First-principles data

| Formula | Symmetry | Case | Theory | Remark | Result |
|---|---|---|---|---|---|
| a free-standing (010) film of 6 cation layers cut from monoclinic (P21/c) Hf0.5Zr0.5O2 | - | Hf and Zr in alternate planes, with 2 × (O replaced by 2 F) on each face per 27 Å² cell | r²SCAN+rVV10 | not checked against measurements; the k-mesh can miss a band edge | ionisation energy I measured to the upper of the slab's two vacuum levels 9.11 eV; ionization energy of the surface with the lower vacuum level 8.28 eV; electron affinity of the surface with the higher vacuum level 4.68 eV; depth of the conduction band minimum below the lower of the two surface vacuum levels 3.86 eV |
| reaction Me-amd* → CH3NC(CH3)NCH2* + H* on Al/Cu-terminated η2-CuAl(001) (axes b < c < a) | - | Me-amd: N,N'-dimethylacetamidinate | harmonic transition-state theory on RPBE//rev-vdW-DF2 | - | log10(k_f/s⁻¹) at 200 °C -5.3; log10(k_f/s⁻¹) at 300 °C -2.2; log10(k_f/s⁻¹) at 400 °C 0.0; log₁₀(k_−1/s⁻¹), reverse step, per site with θ = 1 for each reacting adsorbate, T = 300 °C -0.2 |
| O2Ru | P42/mnm | rutile-type, (110)[001] shear, all other stress components relaxed | DFT-r2SCAN | run without spin, though a magnetic state lies lower at the highest stress; past the first instability in r2SCAN | minimum acoustic wave modulus ρv_min² (28% shear strain) 24.9 GPa |
| O2Si(001) slab | P42/mnm | rutile-type structure, 16.0 Å slab, with a stepped cut in a cell of 5.92 × 5.92 Å | DFT-r2SCAN | may depend on the slab's thickness; may be a surface state | ionization energy from the highest occupied level 7.01 eV |
| excess sulfur atom in a-WN | - | in one cell, at the most stable site, with nearby atoms W 2.50, W 2.52, W 2.53, W 2.59, N 2.63, W 2.65, N 2.70, W 2.77, N 2.80 Å away | DFT-r2SCAN | a learned potential made the glass | wavenumber of the lowest of three localised sulfur modes in a rigid host 241 cm-1; S local vibrational mode (LVM) frequency (middle of three, fixed host) 317 cm-1; highest of the three S vibrational frequencies with host atoms fixed 351 cm-1 |
| clean m-HfO2(-111) | - | C atom (in C6H18N3Zr; bonded to 3 H and N; one of 6 alike) of the adsorbed product of the step Zr(NMe2)4 → Zr(NMe2)3* + NMe2*, surface coverage 0.76 nm⁻² | r²SCAN ΔSCF on r²SCAN+rVV10 geometries | its lab check passed, but had no case like this; the product may have lower forms | C 1s core-level binding energy (CLBE, from the surface's pre-adsorption vacuum level, aligned to one measured peak) 290.77 eV |
| a-Ga-Zn-O (cation ratio Ga:Zn = 1:5) | - | O atom (of a hydroxyl; neighbours Zn at 1.98 Å (which has 4 O), Zn at 2.02 Å (4 O), Zn at 2.03 Å (4 O); H at 1.008 Å; 1.01 Å from the defect) at interstitial H (charge +1; as a hydroxyl; nearest metals Zn at 2.4 Å, Zn at 2.5 Å, Zn at 2.5 Å, Zn at 2.6 Å and Zn at 2.6 Å), 1 eV broadening applied, energy calibrant: measured ZnO peak | r²SCAN with a full core hole | such values missed their lab check; a learned potential made the glass | O K-edge absorption onset at a cross section of 0.25 Mb 533.63 eV; O K-edge absorption centroid position in the 528–548 eV window 539.77 eV; E_peak (O K-edge XAS, peak 1 of 2) 536.3 eV; absorption peak position E_peak at the O K edge (peak 2 of 2) 539.3 eV |
| GaP | - | H_i, charge +1, C3v symmetry, local vibrational mode: the highest of 4, mainly a stretch of P-H | HSE06 at r²SCAN's lattice | rough, as the stretch pulls hard on its neighbours | ω_harm (64-site cell, 1 k-point) 2457 cm-1 |
| MFM capacitor at V = 0 (film: Pca21 Hf0.5Zr0.5O2 (111), both electrodes: Ru (0001)) | - | 6 cation planes thick, ordered alloy, hcp Ru strained to fit the film, abrupt single-domain model, polarization counted from cubic fluorite, with Ge in place of all the outermost cations at its top interface | r²SCAN+rVV10 | not checked against measurements | average electron barrier of the two contacts, poled up minus poled down -0.21 eV; E_up − E_down per unit area -0.46 J/m^2; top-contact voltage for zero energy difference between opposite polarizations, to linear order 0.75 V |
| dissociation of adsorbed NH3 into adsorbed NH2 and H on C2H5-precovered Ru(0001) (5.9 C2H5 per nm²) | - | slab area 1.02 × 10⁻¹⁴ cm² per cell | RPBE//rev-vdW-DF2 | not checked against measurements | reaction energy E_rxn, non-interacting separate adsorbates 0.06 eV |
| a-In-Ga-O (cation ratio In:Ga = 1:1) | - | O atom (bonded to 1 In and 2 Ga at 1.87 to 2.17 Å), quenched structure 7, no defects | DFT-r2SCAN | such values missed their lab check; a learned potential made the glass | ¹⁷O quadrupole coupling constant (C_Q) -3.93 MHz; asymmetry η_Q of the quadrupole coupling tensor 0.66 |
| β-ZrF4(-111) | - | reaction Zr(HCOO)2* + F* + HCOOH(g) → Zr(HCOO)3* + HF(g) at a top Zr atom (originally bonded to 6 F), 1.80 nm² cell | HSE06-D3(BJ)//r²SCAN+rVV10 | not checked against measurements | ΔE_rxn for the ligand-uptake step -0.22 eV |
| 2-atom rhenium nucleus on the clean TaC(100) surface | - | energetically preferred flat adsorption geometry | r²SCAN+rVV10 | - | min. d(Re–Re), intracluster 2.36 Å; closest contact with a surface C atom 1.92 Å; cluster net charge from Bader analysis -0.32 e; net Hirshfeld spin moment of the cluster 1.4 Bohr magnetons; E_adh (vs. isolated cluster at its as-adsorbed geometry, positive if bound) 8.26 eV |
| amorphous form of In2O3 | - | O atom (neighbours In at 2.11 Å (which has 5 O), In at 2.14 Å (5 O), In at 2.33 Å (6 O), In at 2.39 Å (6 O); 2.53 Å from the defect) at an O vacancy (charge +2; the missing O was bonded to 3 In; nearest metals In at 2.3 Å, In at 2.3 Å, In at 2.6 Å, In at 3.0 Å and In at 3.5 Å) | LAK with a full core hole on r²SCAN geometries | such values missed their lab check; a learned potential made the glass; includes a lasting rearrangement of the glass | change in oxygen K-edge X-ray absorption onset energy from that of the same atom without the defect -0.70 eV; O K-edge XAS spectral centroid relative to that of the same atom in the absence of the defect 0.06 eV |
| bare anatase TiO2 (001) slab | - | etch step CH2F2(g) → CH2 (on 2 O) + 2 F (each on 1 Ti), with the surface's Ti-O and Ti-O parted (CH2F2 breaking its C-F bond), periodic surface cell, 1.28 nm² in area | transition-state theory on RPBE//r²SCAN+rVV10 | not checked against measurements; the surface is metastable, as it has a lower form | log10 of the gas-surface reaction rate per open site in s⁻¹ at 1 Torr and 25 °C, gas phase as the initial state -13.1; log10 of the gas-surface reaction rate per open site in s⁻¹ at 1 Torr and 250 °C, gas phase as the initial state -7.1; log10 of the gas-surface reaction rate per open site in s⁻¹ at 1 Torr and 600 °C, gas phase as the initial state -3.7 |
| RhSi | Pnma | dissolved Nb, chemical potentials bounded by the elemental phases or spontaneous vacancy formation, competing compounds not considered | optB86b-vdW on r²SCAN geometries | not checked against measurements | Rh-rich equilibrium activation enthalpy of interstitial diffusion, with its most stable site as the zero of energy 4.04 eV; Si-rich equilibrium activation enthalpy of interstitial diffusion, with its most stable site as the zero of energy 4.49 eV |
| layered hexagonal (held flat) AlN with P on 8.33% of the anion sites | - | stress-free, Al48P4N44 cell | r²SCAN+rVV10 | not checked against measurements | ΔE vs. wurtzite (B4) 357.1 meV per formula unit |
| NH/TiN(111) (1 ML, bulk-continuation N sites) | - | surface Ti atom (bonded to 3 N, and to 2 F of the adsorbate; 1.0 Å above the adsorbate-free surface's top heavy atom) beside reacted ClF3 (split into ClF2 (on Ti) and F (on Ti)), surface coverage 1.08 nm⁻² | PBEsol ΔSCF on r²SCAN+rVV10 geometries | its lab check passed, but had no case like this; an idealized termination; other products may be lower | E_B(Ti 2p3/2) − E_B(substrate Ti 2p3/2) 1.19 eV |
| substrate-free ZrO2 film with a thickness of 6 cation layers, cut parallel to the (010) plane of the polar Pca21 crystal | - | spontaneous polarization along c, 2×1 cell, bare surfaces, 1 Zr replaced by Si per 54 Å² cell, dopants at the slab centre | PBEsol on r²SCAN+rVV10 geometries | not checked against measurements | dissolution energy of SiO2 (α-cristobalite) with formation of monoclinic ZrO2 0.646 eV per Si; absolute change on doping in the vacuum-level difference between the two faces 0.09 eV |
| the reaction Al(CH3)3* → Al(CH3)2* + CH3* on Al/Sc-terminated Al3Sc(111) precovered with 7.7 Br per nm² | - | 1.16 nm² cell | harmonic transition-state theory on RPBE//rev-vdW-DF2 | may be too fast, as any rise to the separated fragments isn't counted; the reactant is unbound in this method, so this means little | log10(k_f/s⁻¹) at 200 °C -20.8; log10(k_f/s⁻¹) at 300 °C -15.5; log10(k_f/s⁻¹) at 400 °C -11.8 |
| diamond-cubic Ge | Fd-3m | Na on Ge's site, charge -3, Na relaxed off the site, like an interstitial beside a vacancy | HSE06 (partly with r²SCAN force constants) + T-matrix | not checked against measurements; from a small supercell, whose images affect the defect strongly; rough, as an atom is too loosely held to be harmonic | ν_res, lowest resonant scattering frequency of phonons, sharp or broad, from phase shifts 1.8 THz |
| IrSi | Pnma | Fe migration by the vacancy mechanism, on Ir's site, paired with a vacancy of Ir, axes b < a < c | optB86b-vdW on r²SCAN geometries | not checked against measurements; an upper bound; activation energies built on it missed their lab check | E_m along [010] 2.52 eV; upper limit of the migration energy within the (100) plane 2.78 eV; upper bound on the migration barrier for three-dimensional diffusion 3.00 eV; maximum saddle-point energy of the dopant-moving jumps, with the lowest dopant–vacancy pair as zero 2.48 eV |
| transition state in the aqueous oxidation of the Si-H bond of SiH(GeH3)2-H (a cluster model of SiGe) by H2O2 with HCl | - | 3 further explicit waters, etchant at 1 mol/L, its parts already together, one-step oxidation; at this point: Si-O forms, H-O forms, Si-H breaks, O-O breaks and H transfer | B3LYP-D4/C-PCM | - | Si–H_LG distance (LG: leaving group) 1.573 Å; magnitude of the imaginary wavenumber 798 cm-1; r(Si–O, forming) 2.960 Å; forming bond–leaving group bond angle 8 degrees |
| regular Hf-O bond near the interface of amorphous HfO2 on monolayer MoS2 | - | 2.1 Å into the amorphous HfO2 from interface 1, total charge 0, reaction: Hf-O + HF → Hf-F + H-O | RPBE | one path at one site in one model; the start was held apart, and is no minimum; a doubtful saddle; no saddle lies above both ends; not checked against measurements | forward barrier height 0.00 eV |
| EtCp–SiH2 bond scission in adsorbed cyclo[C(CH2CH3)(SiH2)CHCHCHCH] on Co/Si-terminated CoSi2(110) (both fragments adsorbed) | - | - | harmonic transition-state theory on optB88-vdW//rev-vdW-DF2 | the same calculation in rev-vdW-DF2 missed its lab check on barriers | log10(k_f/s⁻¹) at 200 °C 6.2; log10(k_f/s⁻¹) at 300 °C 7.7; log10(k_f/s⁻¹) at 400 °C 8.7; log₁₀(k_−1/s⁻¹), reverse step, per site with θ = 1 for each reacting adsorbate, T = 300 °C 7.7 |
| amorphous In-Zn oxide (In:Zn = 2:1) | - | mean spectrum of 8 random O atoms, defect-free, quenched sample 8, 1 eV broadening, energy scale calibrated to ZnO's measured peak | r²SCAN with half a core hole | such values missed their lab check; a learned potential made the glass | O K-edge absorption onset at a cross section of 0.25 Mb 531.42 eV; O K-edge absorption centroid position in the 528–548 eV window 538.51 eV; E_peak (O K-edge XAS, peak 1 of 2) 533.5 eV; absorption peak position E_peak at the O K edge (peak 2 of 2) 537.3 eV |
| O6Pb2TiZr | R3m | Ag_Zr | DD-RSH-CAM | - | ZPL energy for electron capture by the -2 charge state 3.35 eV; Franck–Condon shift for electron capture at charge -2 1.38 eV; mean phonon energy ħω for electron capture at q = -2 63 meV; classical barrier for electron capture by multiphonon emission at a center of charge -2 0.70 eV; emission peak energy for radiative electron capture in charge state -2 1.97 eV; FWHM at 300 K of the luminescence from electron capture by a centre of charge -2 0.76 eV |
| clean Ni(111) | - | ordered monolayer of the thiol C10H5F17S (R-SH → RS* + ½ H2, R = 1H,1H,2H,2H-perfluorodecyl), packing density 2.4 molecules/nm², 1 per supercell | rev-vdW-DF2 | this kind of calculation missed its lab check | monolayer thickness d between the uppermost atoms of the uncoated substrate and of the molecules, neglecting H 10.4 Å |
| a-Ga-Zn-O (cation ratio Ga:Zn = 5:1) | - | Ga atom (bonded to 5 O; to 4 O without the defect; 3.45 Å from the defect) at interstitial H (charge -1; as H on metal; nearest metals Zn at 1.6 Å, Ga at 1.8 Å, Ga at 2.7 Å, Ga at 2.8 Å and Ga at 2.8 Å) | DFT-r2SCAN | such values missed their lab check; a learned potential made the glass; usually not the lowest form at this charge | ⁷¹Ga NMR quadrupolar coupling parameter C_Q -7.6 MHz; asymmetry η_Q of the quadrupole coupling tensor 0.83 |
| slab of Si0.5Ge0.5(100)-(2×1) with one H at each end of every surface dimer | - | recoil ejection of SiH from the surface, kick 50° from the outward normal at a random open azimuth to the group SiH as a whole, which has 3 Si-Ge bonds to the surface and whose Si lies 1.47 Å below the highest atom, 1.22 nm² cell at 0 K | HSE06 on r²SCAN geometries | not checked against measurements | single-point removal energy of neutral SiH with no geometry optimization 6.60 eV |
| gaseous Ir(PF3) | - | name: (trifluorophosphine)iridium | G0W0@ωB97X-D3(BJ)//ωB97X-D3(BJ) | not checked against measurements | E_B of occupied level 7 (numbered from the HOMO, degenerate levels grouped) 14.1 eV; E_B of occupied level 8 (numbered from the HOMO, degenerate levels grouped) 15.6 eV; E_B of occupied level 9 (numbered from the HOMO, degenerate levels grouped) 16.0 eV; E_B of occupied level 10 (numbered from the HOMO, degenerate levels grouped) 17.2 eV; E_B of occupied level 11 (numbered from the HOMO, degenerate levels grouped) 18.5 eV; E_B of occupied level 12 (numbered from the HOMO, degenerate levels grouped) 19.2 eV |
| N substituting for O near the a-HfO2/a-In3GaZn2O8 interface | - | mixed Ga/Hf/Zn coordination (1/1/1), 0.5 Å inside a-In3GaZn2O8 from interface 1 | DFT-HSE06 | one site in one model | net spin moment, q = +5 0.00 Bohr magnetons; shortest bond distance from the N atom, to a neighbouring O, charge state +5 1.229 Å; IAO atomic charge of N for the defect in charge state +5 0.32 e |